Computed values

ScGe<sub>2</sub>SbTe<sub>5</sub> (P3m1) was studied in HSEsol, where its calculated electronic band gap equals 0.65 eV.
Within LDA, CoTi<sub>7</sub>Si<sub>8</sub> (Pm) is found to have a calculated electronic band gap of 0.00 eV.